Task: estimate the rev-vdW-DF2 result for the band of the bend of CH bonded to two C and Zr (mixed with the rock of CH3 bonded to N; the 3rd highest in wavenumber of 6 such; 2 modes per cell) at the reacting site after the step O-SiMe3* + ZrCp(NMe2)3 → O-Zr(C5H5)(NMe2)2* + SiMe3(NMe2) (earlier: SiMe3(NMe2) binds at O-H and loses NMe2 as HNMe2) on hydroxylated α-cristobalite SiO₂(101) (single silanols, 4.9 OH/nm²) (1.6 nm² cell) (remark: not checked against measurements; the product may have lower forms).
Answer: per-cell infrared absorption intensity for light polarized normal to the surface 1.1 km/mol